Simulation summary

Calculations on C1 N1 Ta1 Zr1 (No. 123) with r²SCAN yield a crystallographic density D$_{x}$ of 10.62 g/cm3, a cohesive energy E$_{c}$ of 7.62 eV/atom and a DOS at E$_{F}$ of 0.32 per eV per atom.